Calculated properties

| Compound | Space group | System | Method | Remark | Result |
|---|---|---|---|---|---|
| L12 Pt3Ag | Pm-3m | +0.8% biaxial strain in the (001) plane | r²SCAN | doubtful | density of states within about 0.2 eV of the Fermi level 0.886 states/eV per atom |
| Ti4CuInC2 | P-6m2 | - | PET-OMAD-S (machine-learned potential) | without LO-TO splitting | highest zone-center phonon 642 cm-1 |
| CaInO6I | P312 | - | PBEsol | - | lowest optical phonon at the zone centre (negative if imaginary) 93.28 cm⁻¹; mean electronic relative permittivity 3.628; long-wavelength refractive index (mean over directions) 1.905; birefringence (extraordinary less ordinary index) -0.172 |
| WTiSiGe3 | Amm2 | - | PET-OMat-S (machine-learned potential) | - | volume 15.3 Å³/atom |
| Sc2Ge2S7 | C2/m | - | MACE-MPA-0 (machine-learned potential) | - | bulk modulus 55 GPa |
| MgZn5S4Se2 | P3m1 | - | optPBE-vdW | - | elastic Debye temperature 308.2 K |
| D022 NbAl3 | I4/mmm | - | LDA | - | density of states within about 0.2 eV of the Fermi level 0.154 states/eV per atom; mean Fermi velocity 2.984 10⁵ m/s |
| Lu2N | P-3m1 | lattice parameters set to Y2N values | MS-B86bl | - | calculated band gap 0.00 eV |